HSE06 gives the (100) face of LaCoN3 (P-1, No. 2) (8.1-Å-thick slab) an average distance from each atom to its closest neighbor of 1.643 Å, a slab thickness d between the centres of the outermost atoms of 7.097 Å and a shortest nearest-neighbor distance of 1.147 Å.

r2SCAN+D3(BJ) gives La4H3FCl8 (Imm2, No. 44) (remark: doubtful) a hole effective mass (harmonic mean over directions) of 4.180 m_e.